Calculated properties

rev-vdW-DF2 run on reaction Ru(Me-amd)2(CO)2* + O* → Ru(Me-amd)2(CO)* + CO2* on Ru(0001), Me-amd: N,N'-dimethylacetamidinate (remark: this method puts whole depositions too far uphill) finished: ΔE_rxn (species adsorbed separately) = 1.05 eV
PBE0-D3(BJ)/SMD//B3LYP-D4 run on the aqueous oxidation of the Ge-Ge bond of Ge(GeH3)(OH)F-GeH3 (a cluster model of germanium) by HO2⁻, 3 further explicit waters, etchant at 1 mol/L, multistep oxidation (remark: this method missed its lab check; the change with temperature is unreliable; ωB97M-V's barriers for Ge and SiGe are far above those from measured etch rates) finished: log10 of the per-bond transition state theory rate in s⁻¹ at 80 °C in 1 M etchant = 4.5
PBE0-D3(BJ) on r2SCAN+rVV10 geometries run on amorphous SiBCN with 8% H (modelled as Si28B24N54C8H10), reaction Si-C + CH3OH → Si-OCH3 + H-C of one molecule with one Si-C bond, at the bond with the lowest transition state found (remark: barely checked against measurements; the glass is a bond-switching model; this glass's gap and easiest reactions may be those of defects; probably about 0.2 eV too low, to judge by coupled cluster on molecules; the molecule may have easier ways to react; the attacked bond doesn't fully break) finished: activation energy relative to the molecule's lowest-energy state next to the bond = 0.81 eV
r²SCAN run on hexagonal gallium mononitride, fluorine-fluorine pair (F_i–F_i), charge -2, Cs symmetry, local vibrational mode: the 3rd highest of 3 found about its light atoms, shared by the defect's F and F, in a phonon gap (remark: its lab check passed, but had no case like this) finished: harmonic vibrational frequency = 354 cm-1, harmonic mode frequency ω (72-site supercell, Brillouin zone sampled at one point) = 357 cm-1
r²SCAN run on amorphous multicomponent oxide with In, Ga and Zn cations in a mole ratio of 1:3:6, O atom (bonded to 1 In, 1 Ga and 2 Zn; to 1 Ga and 3 Zn without the defect; 3.67 Å from the defect) at interstitial H (charge +1; as a hydroxyl; nearest metals Zn at 2.4 Å, Zn at 2.4 Å, Zn at 2.5 Å, Ga at 2.6 Å and Zn at 2.6 Å) (remark: not checked against measurements; a learned potential made the glass; without the cell's charged background, about 0.2 eV higher per unit of positive charge; with the core hole its sign may differ) finished: initial-state O 1s core-level binding energy shift relative to the O average in the defect-free film = 0.26 eV, ΔEB(O 1s, initial state) with respect to the same site in the defect-free cell = 0.53 eV
PBEsol run on hydroxylated (101) face of α-cristobalite SiO2 with 4.9 OH nm⁻² present as single silanols, band of the symmetric Ru-C stretch of CH bonded to two C and Ru (one mode per cell) at the reacting site before the step O-Ru(C5H5)* + H2O + H2O → O-Ru(OH)* + CpH + H2O (earlier: RuCp2 binds at O-H and loses Cp as CpH), 1.6 nm² supercell (remark: not checked against measurements; less sure, as it couples to atoms that were held) finished: IR intensity per cell with the field normal to the surface = 9.0 km/mol
HSE06 run on phosphorus vacancy near the heterointerface of pseudomorphic In0.5Ga0.5P grown on GaAs(001), in the In0.5Ga0.5P, 6.3 Å away from interface 1, site bonded to 2 gallium and 2 indium atoms (remark: one site in one model; one charge is only metastable; this method missed its lab check) finished: Fermi level position above the GaAs VBM where the stable charge state changes between -1 and -2 = 1.35 eV, trap level (-1/-2) below EC of GaAs = -0.10 eV, Fermi level position above the In0.5Ga0.5P VBM where the stable charge state changes between -1 and -2 = 1.70 eV, trap level (-1/-2) below EC of In0.5Ga0.5P = 0.06 eV
r2SCAN+rVV10 run on Pd 3-mer on clean Ge(100) reconstructed p(2×2) with buckled dimers, lowest-energy motif found, surface reactions not excluded (remark: this method missed its lab check; an atom lies within the surface; the lowest form lies wholly beneath the top layer; it reacts with the surface, and a lower structure may well be missing) finished: binding energy per atom relative to isolated adatoms (positive = bound) = -0.08 eV, E_bind per atom, free-atom reference (positive = stable) = 4.40 eV
PBEsol run on Si (001) (2×1 phase, H-capped elsewhere), band of the symmetric Ge-H stretch of GeH3 bonded to Si (one mode per cell) at the reacting site after the step Ge2H6(g) → GeH3* + GeH3* (at the two atoms of one dimer (bare Si and bare Ge)), 2.4 nm² supercell (remark: the product may have lower forms) finished: average length of the bonds undergoing the stretching vibration = 1.538 Å
ωB97M-V//ωB97X-D3(BJ) run on gaseous Zr(NMe2)3(SMe), name: tris(dimethylamido)(methanethiolato)zirconium (remark: not checked against measurements) finished: VIE = 7.85 eV, IP_ad = 7.13 eV, electron affinity (adiabatic) = 0.03 eV, vertical detachment energy of the anion = 0.49 eV
HSE06 on r2SCAN geometries run on a-GaZnO (Ga:Zn = 1:5), O atom (neighbours Zn at 1.95 Å (which has 4 O), Zn at 1.96 Å (3 O), Zn at 2.00 Å (3 O), Zn at 2.02 Å (4 O); 2.86 Å from the defect) at an O vacancy holding one H (charge 0; as H on metal; the missing O was bonded to 5 Zn; nearest metals Zn at 2.0 Å, Zn at 2.2 Å, Zn at 2.2 Å, Zn at 2.4 Å and Zn at 2.5 Å) (remark: a learned potential made the glass; it may ionize in a larger cell; this form is never the stable one in HSE06) finished: s-orbital spin population in the atom's PAW sphere = 0.010 electrons, np↑ − np↓ within the atomic PAW sphere = 0.029 electrons
HSE06-D3(BJ)//r2SCAN+rVV10 run on Si0.5Ge0.5(100)-(2×1):Cl (one Cl per dimer atom), etch step (*Si)SiCl3 + *Ge-Cl → *Si-*Ge + SiCl4(g), where the two that stay were already bonded before the step (SiCl4 leaving, with a neighbour's Cl; once the site has reacted with 2 Cl2), Si–Cl = 2.05/2.05/2.06 Å and Si–Si = 2.46 Å at the reacting Si before scission of its 2.46 Å bond, 1.22 nm² supercell (remark: not checked against measurements; includes the strain of a crowded layer; may include the relief of strain in an etched pit; one random arrangement of the alloy) finished: ΔE to the adsorbed products, before desorption = -0.62 eV
r2SCAN on r2SCAN+rVV10 geometries run on bare hexagonal La2O3(0001) surface, surface O atom (bonded to 3 La, and to Si of the adsorbate; 0.5 Å above the adsorbate-free surface's top heavy atom) beside reacted SiH2I2 (split into H2ISi (on La and O) and I (on La)), areal coverage of 0.83 per square nanometer (remark: other products may be lower) finished: O Bader charge (ground state) = -1.57 e
rev-vdW-DF2 run on adsorbate-free wurtzite-structure ZnO(10-10), ordered monolayer of the sulfonic acid C6H6O3S (R-SO3H → RSO3* + H*, R = phenyl, H* on a surface anion), surface density 3.98 molecules per nm², 2 in each cell (remark: this kind of calculation missed its lab check; such changes were mostly too negative) finished: Φ_coated − Φ_uncoated (step in E_vac at zero band bending) = -0.80 eV
harmonic transition-state theory on r2SCAN+rVV10//rev-vdW-DF2 run on CoCl2* + H* -> CoCl* + HCl* on Co/Si-terminated CoSi(100), H precoverage 15.4 per nm², 1.17 nm² surface supercell (remark: the same calculation in rev-vdW-DF2 missed its lab check on clean surfaces' barriers; the energy of spin polarization is rev-vdW-DF2's; the program warned about an electronic state; no saddle, and the path may rise further; the slab's lower magnetic state isn't used) finished: log10 kb (s⁻¹ per site, unit coverages) at 300 °C = 4.7
r2SCAN+rVV10 run on lone Os ad-atom on Mo(110) (remark: this method missed its lab check on metal adatoms) finished: Ead, free-atom reference (negative for exothermic adsorption) = -7.424 eV
HSE06 run on 4H-SiC [P63mc], B on C's site next to Si on C's site, 4H polytype, charge 0, spin 1/2, on the quasi-cubic site of C and the quasi-cubic site of C, about C1 symmetry, nucleus: Si with 3 C at 1.87 to 1.88 Å and 1 Si at 2.20 Å, 4.91 Å from the atom with the most spin (remark: the isotropic part lacks core polarization) finished: isotropic ²⁹Si hyperfine parameter A_iso = -34.5 MHz, anisotropic part b of the silicon-29 hyperfine interaction (where A∥ = a + 2b) = -9.53 MHz
RPBE at r2SCAN's lattice run on rutile SnO2 [P42/mnm], N on O's site next to N on O's site, charge +2, C1 symmetry, local vibrational mode: the only one, mainly a stretch of N-N (remark: its lab check passed, but had no case like this) finished: harmonic vibrational frequency = 1320 cm-1
HSE06-D3(BJ) on r2SCAN+rVV10 geometries run on antiparallel-oriented AlS-on-PtS2 heterobilayer (GaSe-type AlS), AbC-BaaB, stacking listed bottom to top, anions in uppercase, layers strained to a common in-plane lattice constant (remark: not checked against measurements) finished: change in electrostatic potential from the bottom vacuum to the top vacuum = 91.0 mV
PBEsol (partly with r2SCAN force constants) + T-matrix and Boltzmann transport run on monoclinic zirconium(IV) oxide, substitutional carbon impurity at the oxygen site (C_O), threefold-coordinated O site, -2 charge state, free-carrier scattering neglected, defect concentration 1×10²⁰ cm⁻³, directionally averaged (remark: the same calculation in r2SCAN missed its lab check on dopants that give free carriers; the defect's scattering is probably a little low; the host's anharmonic force constants fit less well than usual) finished: lattice thermal conductivity at 300 K with a boundary scattering length of 20 nm = 4.67 W/(m·K), lattice thermal conductivity at 300 K with a boundary scattering length of 100 nm = 6.66 W/(m·K), lattice thermal conductivity at 300 K with a boundary scattering length of 1000 nm = 8.65 W/(m·K)
PBE0-D3(BJ)/SMD//B3LYP-D4 run on HF-assisted peracetic acid oxidation of the Si–H bond in Si(SiH3)2F-H in water (Si cluster model), 3 more explicit waters, c(etchant) = 1 mol/L, etchant preassembled, oxidation in multiple steps (remark: this method missed its lab check) finished: Gibbs free energy of association of the separated reactants into the reactant complex at 25 °C = 22.2 kJ mol⁻¹, Gibbs free energy of the intermediate (adduct) relative to the separated reactants at 25 °C = 35.3 kJ mol⁻¹, relative free energy of the second TS (reference: separated reactants), H–O bond forming as the Si–H and O–O bonds break, with 2 H transfers, 25 °C = 79.2 kJ mol⁻¹, ΔG(separated reactants → product complex) at 25 °C = -425.1 kJ mol⁻¹
LC-ωPBE-D3(BJ)/SMD//B3LYP-D4 run on hydrolysis of the Ta–O bond in the Ta2O5 cluster model TaO(OH)2-OTaO(OH)2 by H2O in aqueous solution, pure-water hydrolysis, 3 explicit water molecules added (remark: this method missed its lab check; the metal has fewer neighbors than in many solids, so may react far more easily than its film; the metal may hold too few waters; ωB97M-V's barriers on metals are below measured ones; forms with a further bridge, which can be much lower, were left out) finished: largest free energy barrier at 25 °C measured from the reactants or any preceding minimum = 56.1 kJ mol⁻¹, per-bond log10 TST rate (rate in s⁻¹) in water alone at T = 25 °C = 3.0
r2SCAN ΔSCF on HSE06 geometries run on SiO2/Si(111) (model 2), O atom (bonded to 2 Si at 1.60 to 1.62 Å with an angle of 161°; 4.1 Å from the defect's centre; 1.9 Å into the amorphous SiO2 from the interface) at a Si dangling bond (backed by three Si, a centre of the Pb family) (charge 0; spin moment 1 μB; 1.1 Å into the Si from the interface) in a stack (remark: atoms' shifts narrowly missed their lab check; one small model of the interface; the mean of any spin-split line) finished: O 1s core-level shift relative to the same atom in the defect-free structure = -0.01 eV
binary-encounter-Bethe (BEB) theory on G0W0 levels//ωB97X-D3(BJ) run on gaseous RuCpCl(CO)2, name: dicarbonylchloro(cyclopentadienyl)ruthenium (remark: not checked against measurements) finished: σ_max (total electron-impact ionization) = 27.1 Å², energy of the electron-impact ionisation cross-section maximum = 76 eV
G0W0@ωB97X-D3(BJ)//ωB97X-D3(BJ) run on gaseous CoCp(CO)(NH3), name: ammine(carbonyl)(cyclopentadienyl)cobalt (remark: not checked against measurements; a ground state's spin is unsure) finished: ionisation energy of occupied level 7, counted from the highest, degenerate levels grouped = 8.2 eV, ionisation energy of occupied level 8, counted from the highest, degenerate levels grouped = 8.2 eV, ionisation energy of occupied level 9, counted from the highest, degenerate levels grouped = 8.6 eV, ionisation energy of occupied level 10, counted from the highest, degenerate levels grouped = 9.6 eV, ionisation energy of occupied level 11, counted from the highest, degenerate levels grouped = 9.8 eV, ionisation energy of occupied level 12, counted from the highest, degenerate levels grouped = 12.4 eV
r²SCAN run on amorphous multicomponent oxide with In, Ga and Zn cations in a mole ratio of 3:1:1, O atom (bonded to 4 In at 2.15 to 2.26 Å), defect-free, melt-quenched sample 7 (remark: such values missed their lab check; a learned potential made the glass) finished: ¹⁷O C_Q = -1.79 MHz, η (EFG) = 0.30
HSE06 run on H-occupied O vacancy in amorphous Sn-Zn oxide with Sn:Zn = 1:1, avg. over sites (remark: a learned potential made the glass; not checked against measurements; only 4 of 12 sites gave a value) finished: minimum single-hop migration barrier of H among metal sites, q = +1 = 1.16 eV
binary-encounter-Bethe (BEB) theory on G0W0 levels//ωB97X-D3(BJ) run on gaseous HfCp2(OMe)2, name: bis(cyclopentadienyl)dimethoxohafnium (remark: not checked against measurements) finished: total electron-impact ionization cross section at 10 eV = 0.888 Å², total electron-impact ionization cross section at 12 eV = 2.92 Å², total electron-impact ionization cross section at 15 eV = 6.87 Å², total electron-impact ionization cross section at 20 eV = 15.1 Å², total electron-impact ionization cross section at 30 eV = 27.1 Å², total electron-impact ionization cross section at 50 eV = 36.8 Å²
r2SCAN+rVV10 with PBEsol's Born charges and ε∞ run on perovskite BaTiO3 with 1 Bi and 1 K for Ba per 8 formula units, most stable configuration found, fully relaxed cell, monoclinic Cm, pseudocubic a ≤ b ≤ c, monodomain, constant strain, T = 0 K (remark: this method missed its lab check; a very soft mode makes the permittivity uncertain along one axis; functionals give different space groups; the cell is polar, so this may be a frozen ferroelectric's response) finished: average static permittivity ⟨εs⟩ = 336, static dielectric tensor component εaa = 494, static dielectric constant along b = 494, static k value in the c direction = 20.1
RPBE//r2SCAN+rVV10 run on bare tetragonal SrTiO3(001), TiO2-ended, etch step *OH + *OH → *O + H2O(g) (H2O forming from OH and a neighbouring OH; once the site has reacted with 2 HCl), 1.21 nm² cell (remark: not checked against measurements; a better way to the gas may need less; the initial surface may have a lower form) finished: overall barrier including desorption (largest rise from any state to a later one) = 0.98 eV
r2SCAN+rVV10 run on Ba/Ta co-substituted Pca2₁ HfO2 (Ba on 3.12% of cation sites, Ta on 6.25% of cation sites), 0 GPa, Hf29Ta2BaO64 quasirandom supercell, single configuration (remark: not checked against measurements) finished: a-axis length = 5.249 Å, b-axis lattice constant = 5.038 Å, c lattice parameter = 5.064 Å
r2SCAN+rVV10 run on SiH2Cl2 on GaAs(110) with OH on all top Ga sites and H on all top As sites, one per site, molecular adsorption, coverage 0.74 nm⁻² (remark: not checked against measurements; the surface is metastable, as it has a lower form; at best metastable, as a reacted form is lower in r2SCAN+rVV10) finished: adsorption energy (negative if bound) = -0.69 eV